| crystal | case | method | remark | adsorption energy before reaction (negative if bound) [eV] | reaction energy (from the separated reactants to the separated products) [eV] | reaction energy (from the separated reactants to the adsorbed products, before desorption) [eV] | desorption energy of the gaseous product [eV] |
|---|---|---|---|---|---|---|---|
| a-SiO<sub>2</sub> (4.1 F/nm²) | etch step (*O)SiF3 + H2O(g) → *OH + SiF3(OH)(g) (H2O breaking the last Si-O back bond; once the site has reacted with 2 HF), initial d(Si-F) = 1.56, 1.57, 1.57 Å and d(Si-O) = 1.60 Å at the reacting Si, 1.60 Å bond broken, cell area 1.45 nm² | HSE06-D3(BJ)//r²SCAN+rVV10 with a CCSD(T) cluster correction | not checked against measurements; one patch of a glass that a learned potential made; one site of one small amorphous model; the surface is metastable, as it has a lower form | -0.55 | 0.38 | -0.21 | 0.58 |